With rVV10, we obtain for ordered Ba₂Sb₀.₇₅As₀.₂₅ (Amm2) (remark: doubtful: it includes the strain energy of another functional's geometry) an energy of mixing from Ba2As and Ba2Sb in the I4/mmm structure of 6.483 meV/atom.